Simulation summary

orthorhombic scandium vanadate [Cmcm, no. 63], temperature: 300, grain: 20 by HSE06 → lattice thermal conductivity in its best direction at 300 K by the Boltzmann equation in HSE06 12.83 W/(m K), mean lattice thermal conductivity with one isotope of each element at 300 K by the Boltzmann equation in HSE06 10.29 W/(m K), share of the heat-carrying phonons' scattering that is by four-phonon collisions at 300 K by the Boltzmann equation in HSE06 7.0 %, free path beyond which half of the heat is carried at 300 K by the Boltzmann equation in HSE06 32.5 nm, lattice thermal conductivity along a at 300 K by the Boltzmann equation in HSE06 12.83 W/(m K), lattice thermal conductivity along b at 300 K by the Boltzmann equation in HSE06 7.71 W/(m K)
cubic ordered Cd0.75Zn0.25Se (310) [P-43m, no. 215] by r²SCAN+rVV10 (remark: perhaps lowered by a distortion) → surface energy 0.62 J/m²
tetragonal GaLa5Te4 [I4/m, no. 87] by r²SCAN+rVV10 → bulk modulus 57 GPa
rhombohedral CaO2V [R-3m, no. 166], transition: Néel by HSE06 fit to orders → Curie-Weiss temperature by the fit to orders in HSE06 -782 K